First-principles data

| Compound | System | Method | Remark | Result |
|---|---|---|---|---|
| surface step CH2CHCH2* + O* → CH2CHCH* + OH* on the (211) face of rhodium | - | harmonic transition-state theory on RPBE//rev-vdW-DF2 | - | log10 of the forward rate constant in s⁻¹ (200 °C, per site at unit coverages) -8.0; log10 of the forward rate constant in s⁻¹ (300 °C, per site at unit coverages) -4.4; log10 of the forward rate constant in s⁻¹ (400 °C, per site at unit coverages) -2.0; log10 of the backward rate constant in s⁻¹ (300 °C, per site at unit coverages) -0.4 |
| reaction Ru(chd)(CO)3* + O* → Ru(chd)(CO)2* + CO2* on Ru(0001) precovered with 5.0 O per nm² | 1.59 nm² cell, chd: 1,3-cyclohexadiene | harmonic transition-state theory on optB88-vdW//rev-vdW-DF2 | the same calculation in rev-vdW-DF2 missed its lab check on clean surfaces' barriers; the barrier may be too low, as DFT didn't follow the whole path; DFT didn't follow the whole path; may be too fast, as any rise to the separated fragments isn't counted | log10 of the forward rate constant in s⁻¹ (200 °C, per site at unit coverages) -3.8; log10 of the forward rate constant in s⁻¹ (300 °C, per site at unit coverages) -0.8; log10 of the forward rate constant in s⁻¹ (400 °C, per site at unit coverages) 1.3 |
| CH3CCH(ads) → CH2CCH(ads) + H(ads) on hexagonal MoSi2(10-11) (Si termination) | - | harmonic transition-state theory on rev-vdW-DF2 | this method missed its lab check on barriers | log10 of the forward rate constant in s⁻¹ (200 °C) 7.6; log10 of the forward rate constant in s⁻¹ (300 °C) 8.5; log10 of the forward rate constant in s⁻¹ (400 °C) 9.1; log10 of the backward rate constant in s⁻¹ (300 °C, per site at unit coverages) 7.3; log10 of the reaction probability per collision from the gas (300 °C) 0.0 |
| the reaction CH2CCH* → CH2CC* + H* on Mo(111) | - | harmonic transition-state theory on RPBE//rev-vdW-DF2 | - | log10 of the forward rate constant in s⁻¹ (200 °C) 8.6; log10 of the forward rate constant in s⁻¹ (300 °C) 9.5; log10 of the forward rate constant in s⁻¹ (400 °C) 10.1; log10 of the backward rate constant in s⁻¹ (300 °C, per site at unit coverages) 5.1 |